{"formula": "surface reaction SiH3_ads → SiH2_ads + H_ads on CoSi(100), Co/Si termination", "xc": "harmonic transition-state theory on RPBE//rev-vdW-DF2", "base-10 logarithm of the forward reaction rate constant in s⁻¹ at 200 °C": 11.8, "base-10 logarithm of the forward reaction rate constant in s⁻¹ at 300 °C": 12.1, "base-10 logarithm of the forward reaction rate constant in s⁻¹ at 400 °C": 12.3, "log₁₀(k_−1/s⁻¹), reverse step, per site with θ = 1 for each reacting adsorbate, T = 300 °C": 12.4}
{"formula": "splitting of RuCl(CO)3* into co-products RuCl(CO)2* and CO* on the (0001) face of ruthenium", "xc": "harmonic transition-state theory on optB88-vdW//rev-vdW-DF2", "remark": "the same calculation in rev-vdW-DF2 missed its lab check on barriers; an earlier saddle may be higher", "base-10 logarithm of the forward reaction rate constant in s⁻¹ at 200 °C": 8.7, "base-10 logarithm of the forward reaction rate constant in s⁻¹ at 300 °C": 9.7, "base-10 logarithm of the forward reaction rate constant in s⁻¹ at 400 °C": 10.4, "log₁₀(k_−1/s⁻¹), reverse step, per site with θ = 1 for each reacting adsorbate, T = 300 °C": 10.0}
{"formula": "the reaction CHCHCHCHCH* → CHCHCHCH* + CH* on Si-terminated hexagonal MoSi2(10-11)", "xc": "harmonic transition-state theory on optB88-vdW//rev-vdW-DF2", "remark": "the same calculation in rev-vdW-DF2 missed its lab check on barriers", "base-10 logarithm of the forward reaction rate constant in s⁻¹ at 200 °C": 1.0, "base-10 logarithm of the forward reaction rate constant in s⁻¹ at 300 °C": 3.1, "base-10 logarithm of the forward reaction rate constant in s⁻¹ at 400 °C": 4.5, "log₁₀(k_−1/s⁻¹), reverse step, per site with θ = 1 for each reacting adsorbate, T = 300 °C": 3.6}
{"formula": "reaction AlCpI2* → AlCpI* + I* on Al-terminated γ-TiAl(110)", "xc": "harmonic transition-state theory on rev-vdW-DF2", "remark": "this method missed its lab check on barriers; the barrier may be too low, as DFT didn't follow the whole path", "base-10 logarithm of the forward reaction rate constant in s⁻¹ at 200 °C": 4.7, "base-10 logarithm of the forward reaction rate constant in s⁻¹ at 300 °C": 6.2, "base-10 logarithm of the forward reaction rate constant in s⁻¹ at 400 °C": 7.2, "log₁₀(k_−1/s⁻¹), reverse step, per site with θ = 1 for each reacting adsorbate, T = 300 °C": 3.6, "reactive sticking coefficient at 300 °C (log10)": 0.0}